Task: estimate the HSE06 result for AlFeGa (I4mm, #107) (at 4 GPa).
Answer: lattice constant a 2.980 Å, lattice constant c 8.231 Å, density 6.934 g/cm³, mean distance to the nearest neighbour 2.458 Å, shortest distance from Ga to its first shell of neighbours 2.482 Å and longest distance from Ga to its first shell of neighbours 2.980 Å

Task: estimate the AK13 result for As4C5 (R3c, #161).
Answer: calculated band gap 2.26 eV

Task: estimate the MACE-MPA-0 (machine-learned potential) result for CaRh2Sn7 (I4/mmm, #139).
Answer: shear modulus (Hill average) 24.22 GPa, Young's modulus (Hill average) 64.46 GPa, elastic constant C11 99.58 GPa, elastic constant C12 45.23 GPa, elastic constant C13 45.30 GPa and elastic constant C33 99.98 GPa

Task: estimate the HSE03 result for Y5CoHg4 (P4/mmm) (at 1 GPa).
Answer: calculated band gap 0.00 eV

Task: estimate the HSEsol result for FeLa2LiO6 (R-3, #148) (-3% biaxial strain in the (11-20) plane) (remark: not the ground state; doubtful).
Answer: hole mass (harmonic mean over directions) 1.231 m_e

Task: estimate the HSE06 result for CaO6SZr (P312, #149).
Answer: formation energy -2.26 eV/atom

Q: What does LDA give for hexagonal CrSi2 (+2% uniaxial strain along [11-20])?
A: The calculated smallest direct gap is 0.457 eV.
Experiment gives unstrained CrSi2 (P6222) a smallest direct gap of 0.67 eV (optical absorption).

Task: estimate the r2SCAN result for Ba2HfGeO6 (P4/mmm).
Answer: volume 13.1 Å³/atom

Q: What does r2SCAN give for Ba4Bi2S (I4/mmm, #139) (at 1.5 GPa)?
A: The hole mass (harmonic mean over directions) is 0.549 m_e.

Task: estimate the HSE06+BSE result for ordered Mg0.5Cd0.5Te (Amm2, #38).
Answer: median energy of the optical transitions 4.423 eV

Task: estimate the PBEsol result for CdS2Se3Zn4 (Imm2, #44) (-3% biaxial strain in the (100) plane).
Answer: hole mass (harmonic mean over directions) 0.266 m_e, energy relative to the unstrained cell 15.07 meV/atom and mean in-plane stress, positive in tension -3.652 GPa

Q: What does PET-OMat-S (machine-learned potential) give for LaCuCoP2 (I-4m2)?
A: The elastic constant C44 is 60.16 GPa, the Poisson's ratio (Hill average) is 0.281, the longitudinal speed of sound in a polycrystal is 4.726 km/s, the transverse speed of sound in a polycrystal is 2.610 km/s and the elastic Debye temperature is 342.2 K.

Q: What does SCAN give for Ni3Ge4 (R-3m) (remark: doubtful: it includes the strain energy of another functional's geometry)?
A: The formation energy is -0.27 eV/atom.

Task: estimate the PBEsol result for CeCl6Cs2 (P-3m1, #164).
Answer: shear modulus (Hill average) 6.61 GPa, Young's modulus (Hill average) 17.07 GPa, elastic constant C11 25.79 GPa, elastic constant C12 9.87 GPa and elastic constant C13 8.03 GPa

Q: What does r2SCAN give for AlCu3Ti (R-3m, #166) (R-3m order with 37% unlike pairs)?
A: The density of states within about 0.4 eV of the Fermi level is 0.527 states/eV per atom.

Task: estimate the WC result for CaI4K2 (C2/m, #12) (on the lattice of CaTl2I4) (remark: doubtful).
Answer: mean electron effective mass 0.70 m_e

Q: What does PET-OMat-S (machine-learned potential) give for PdRh2 (P-3m1, #164)?
A: The formation energy is 0.04 eV/atom.

Task: estimate the PBEsol result for BiCl6Cs (R-3m, #166).
Answer: volume 33.9 Å³/atom

Q: What does PBEsol give for Fe2Si2Th (I4/mmm, #139)?
A: The lowest optical phonon at the zone centre (negative if imaginary) is 134.0 cm⁻¹.

Q: What does LDA give for HfSSe (P6_3mc, #186)?
A: The volume is 22.4 Å³/atom.

Q: What does HSE06 give for MnPd5Sb (P4/mmm, #123)?
A: The net magnetic moment is 0.67 μB/atom.

Q: What does SevenNet-l3i5 (machine-learned potential) give for V6WNb (P4/mmm)?
A: The elastic constant C44 is 27.85 GPa, the Poisson's ratio (Hill average) is 0.431, the longitudinal speed of sound in a polycrystal is 5.618 km/s, the transverse speed of sound in a polycrystal is 1.962 km/s and the elastic Debye temperature is 274.1 K.

Task: estimate the optB88-vdW result for rhombohedral FeLaO3 (R-3c, #167) (+2% uniaxial strain along [11-20]) (remark: doubtful: the cells may differ in a second way, such as a distortion that only some of them made, so their differences needn't come from the stated change).
Answer: density of states within about 0.2 eV of the Fermi level 0.707 states/eV per atom and spin polarisation near the Fermi level -54.61 %

Task: estimate the r2SCAN result for Ti3CoPt2Si3 (P3m1) (+2% biaxial strain in the (0001) plane).
Answer: strain normal to the (0001) plane -1.931 %